According to PET-OMAD-S+D3(BJ) (machine-learned potential), In2Al4As3P3 (P3m1) has a minimum optical phonon frequency ω_min at the Γ point (imaginary modes negative) of 31.23 1/cm.
At the PBEsol level, CoNi₅Si₆ (#25) shows a minimum optical phonon frequency ω_min at the Γ point (imaginary modes negative) of 97.08 1/cm.
According to r2SCAN, Nb4Mn4Ni4Zn3Ga (P-43m) has a minimum optical phonon frequency ω_min at the Γ point (imaginary modes negative) of 120.2 1/cm.
According to MACE-MPA-0 (machine-learned potential), Ni₅PtSi₃ (#38) has a minimum optical phonon frequency ω_min at the Γ point (imaginary modes negative) of 81.88 1/cm.
According to LDA, filled beta-cristobalite-type CsTaN₂ (#227) has a minimum optical phonon frequency ω_min at the Γ point (imaginary modes negative) of -132.4 1/cm, a strong-absorption onset (α = 10 μm⁻¹) of 2.355 eV, a spectral reflectance at 589 nm of 28.32 %, an optical constant n at 589 nm of 3.274, an imaginary refractive index (589 nm) of 0.049 and an optical constant n at 193 nm of 2.365.
At the PBEsol level, SrZn₂O₃ (#71) shows a minimum optical phonon frequency ω_min at the Γ point (imaginary modes negative) of 85.39 1/cm, an average high-frequency dielectric constant of 4.649 and a long-wavelength refractive index n_∞ averaged over polarisation directions of 2.156.
At the SevenNet-l3i5 (machine-learned potential) level, PbTaNO₂ (#99) shows a minimum optical phonon frequency ω_min at the Γ point (imaginary modes negative) of -62.34 1/cm.
According to SevenNet-l3i5 (machine-learned potential), Mg₂Co₂Ge (#127) has a minimum optical phonon frequency ω_min at the Γ point (imaginary modes negative) of 39.66 1/cm.
According to PBEsol+D3(BJ), CO2 (P42/mnm) has a minimum optical phonon frequency ω_min at the Γ point (imaginary modes negative) of 93.23 1/cm.
At the rVV10 level, C₃₄H₄₂N₆NiS₄ (#2) (at 2 GPa) (remark: doubtful: the cell isn't fully relaxed) shows a minimum optical phonon frequency ω_min at the Γ point (imaginary modes negative) of 31.32 1/cm.
At the PBEsol level, Ca₂Pt₄AgSb₃ (#115) shows a minimum optical phonon frequency ω_min at the Γ point (imaginary modes negative) of -50.41 1/cm.
According to HSE06, RuNiAl₂ (#123) has a minimum optical phonon frequency ω_min at the Γ point (imaginary modes negative) of 163.3 1/cm.
At the HSE06 level, BaNi₂Ga (#194) shows a minimum optical phonon frequency ω_min at the Γ point (imaginary modes negative) of 14.27 1/cm.
According to EAM (force field), Ta₂Ni₃ (#129) (remark: doubtful: it relaxed to a cell whose proportions differ from the given one's by over 8%) has a minimum optical phonon frequency ω_min at the Γ point (imaginary modes negative) of 45.97 1/cm.
At the MACE-MPA-0 (machine-learned potential) level, ZnAl₂O₄ (#111) shows a minimum optical phonon frequency ω_min at the Γ point (imaginary modes negative) of 157.7 1/cm.
According to PBEsol, YTaO₄ (#115) (at 5 GPa) has a minimum optical phonon frequency ω_min at the Γ point (imaginary modes negative) of -147.4 1/cm.